{"compound": "ordered Ba0.25Sr0.75O", "space_group": "Pm-3m, #221", "system": "As incorporated on the O sublattice (next to 6 Sr), 1 in 16", "method": "AM05", "remark": "doubtful: differences from other cells or methods may come from unequal k-meshes, smearings or other settings", "maximum local spin moment [μ_B]": 0.300}
{"compound": "(11-20) CrN2 surface", "space_group": "P-6m2, #187", "system": "8.0 Å film", "method": "r2SCAN+rVV10", "remark": "doubtful", "maximum local spin moment [μ_B]": 2.459}
{"compound": "beta-ZnMoO4", "system": "Si incorporated on the Zn sublattice, 1 in 4", "method": "hybrid DFT (HSE06)", "remark": "doubtful: two programs disagree under PBEsol", "maximum local spin moment [μ_B]": 0.568}
{"compound": "Sc12Al4PO23", "space_group": "P1", "method": "DFT (LDA)", "maximum local spin moment [μ_B]": 0.569}